Simulation summary

ZrTiTa2N4 (Pmm2), Mo substituting for Ti, 1 in 4 | r2SCAN meta-GGA | substitution energy: 2.81 eV
Au3 Bi1 In1 Sb1 (Amm2, no. 38) | optB88-vdW (remark: doubtful: it includes the strain energy of another functional's geometry) | formation energy: 0.00 eV/atom
Ag1 Ba1 Bi1 S3 (P2_1/m, no. 11) | PET-OMAD-S+D3(BJ) (machine-learned potential) | shear modulus (Hill average): 27.69 GPa | Young's modulus (Hill average): 70.43 GPa | Poisson's ratio (Hill average): 0.272 | longitudinal speed of sound in a polycrystal: 3.740 km/s | transverse speed of sound in a polycrystal: 2.094 km/s | elastic Debye temperature: 240.2 K
ordered GaSe0.5S0.5 (Cm, no. 8) | TASK | calculated band gap: 2.41 eV
Ir1 Ni1 Y2 (P4/mmm, no. 123), neutral Ir_Ni center, simulation box of 32 atoms | vdW-DF-cx | density of states within about 0.4 eV of the Fermi level: 0.542 states/eV per atom
V8Mo4Cr (C2/m), (100) surface, 8.5 Å film | HSE06 hybrid DFT | work function: 3.89 eV
Ca2 Mg1 Pd2 (Immm, no. 71), (100)-oriented surface, 10.8 Å slab | DFT-LDA (remark: doubtful: it includes the strain energy of another functional's geometry) | surface energy: 1.07 J/m2
FeNi2 (I41/amd), (101) surface, 10.3 Å film | r2SCAN meta-GGA | work function: 4.37 eV
FeRh2Ge (I4/mmm) | WC | calculated band gap: 0.00 eV
B4 Co5 Ni3 (Amm2, no. 38) | MACE-MPA-0 (machine-learned potential) | bulk modulus: 245 GPa
Cu1 In1 Sn1 (F-43m, no. 216) | r2SCAN meta-GGA | density of states within about 0.4 eV of the Fermi level: 0.332 states/eV per atom
ordered GeS0.375Se0.625 (P1, no. 1), neutral Ge_i center, supercell size: 32 atoms, reference: pure elements | MACE-MPA-0 (machine-learned potential) (remark: doubtful: it includes the strain energy of another functional's geometry) | formation energy: 1.90 eV